MACE-MPA-0 (machine-learned potential) predicts that monoclinic Pt2PdNiSi4 in Pm (-1.2% (100) biaxial strain) has a strain energy of 3.573 meV/atom and an average of the two in-plane principal stresses (tension taken as positive) of -3.365 GPa.

DFT (PBE) predicts that trigonal InGaPSb in P3m1 (+1.2% (0001) biaxial strain) has a strain energy of 2.803 meV/atom and an average of the two in-plane principal stresses (tension taken as positive) of 1.365 GPa.

DFT-LDA gives orthorhombic Hf4CN3 in Pmmm an average DOS within approximately ±0.2 eV of the Fermi level of 0.285 states/eV per atom.

DFT (PBE) gives a freestanding sheet of ScGe2SbS5 (uniaxially strained by +2% along a shortest lattice vector, transverse dimensions unchanged) (remark: doubtful) an electron affinity of 5.58 eV.

PET-OMat-S (machine-learned potential) predicts that rhombohedral Sc2In2GaN5 in R3m has an arithmetic mean of the Voigt and Reuss shear moduli of 94.43 GPa, a Young's modulus (Voigt–Reuss–Hill average) of 241.2 GPa, an elastic stiffness coefficient c11 of 334.8 GPa, an elastic stiffness coefficient c12 of 123.3 GPa, an elastic stiffness coefficient c13 of 86.26 GPa and an elastic stiffness coefficient c33 of 360.2 GPa.

rev-vdW-DF2 predicts that AlBN2 in P-6m2 has an atomic volume of 12.4 Å^3/atom.

PBE+U predicts that LiAgFeO2 in C2/c has an a of 6.317 Å, a lattice parameter b of 9.710 Å, a unit-cell edge length c of 5.598 Å and a ∠(a, c) of the conventional cell of 115.7 °.

DFT (PBE) gives monoclinic In4AlGa3N7P in Pm (+3% (001) biaxial strain) a strain energy of 17.07 meV/atom and an average of the two in-plane principal stresses (tension taken as positive) of 6.159 GPa.